DFT results

Q: What does transition-state theory on HSE06-D3(BJ)//r2SCAN+rVV10 (no better than guessing on published processes) give for the initial uptake of tetrakis(dimethylamido)hafnium with no inhibitor on Si0.5Ge0.5(100), with OH on each dimer's Si and H on its Ge, on alternate sides of the row versus amorphous HfO2 with 6.7 OH per nm² (precursor at 10 Pa) (remark: r2SCAN+rVV10 missed its lab check on sticking probabilities; first steps on ideal surfaces, not a film's selectivity; one patch of a glass that a learned potential made; this approach missed its lab check on selectivity; uptake on hydroxylated SiGe may be too high)?
A: The base-10 logarithm of the ratio of the uptake rate on hydroxylated SiGe to that on HfO2 at 150 °C is 0.0, the base-10 logarithm of the ratio of the uptake rate on hydroxylated SiGe to that on HfO2 at 250 °C is 0.0 and the base-10 logarithm of the ratio of the uptake rate on hydroxylated SiGe to that on HfO2 at 350 °C is 0.0.